Simulation summary

Formula, Case, Method, Remark, "Binding energy relative to the solute's most stable bulk Mo site, negative when bound [eV]"
interstitial C at the asymmetric 48.9° grain boundary (1 -4 0)/(-10 -2 7) (Σ51) in bcc Mo, "site ranked 50 of 123 from the most stable by a learned potential, 0.81 solute atoms per nm²", RPBE, not checked against measurements, -1.10